{"formula": "ordered Hf₀.₅Zr₀.₅O₂", "sg": "Pc", "case": "nearest-neighbor Al_Hf–W_Hf pair, polar orthorhombic phase, Hf and Zr in alternate (001) planes, charge 0, spin 1/2, about C1 symmetry, nucleus: Al with 6 O at 1.89 to 2.13 Å, part of the defect, 3.76 Å from the atom with the most spin", "xc": "r2SCAN on HSE06 geometries", "remark": "the isotropic part lacks core polarization", "a_iso(²⁷Al) [MHz]": -0.36, "axial part b of the aluminum-27 hyperfine interaction (A∥ = A_iso + 2b) [MHz]": 0.36}
{"formula": "vapor-phase ligand metathesis of BBr₃ with SiCl₄ giving BBr₂Cl and SiBrCl₃", "xc": "ωB97X-D3(BJ)", "activation entropy at 298 K and 1 bar relative to the separated reactants on the singlet surface [J/(mol K)]": -169.3, "ΔE_ZPE (singlet TS minus separated reactants) [kJ mol⁻¹]": 1.3}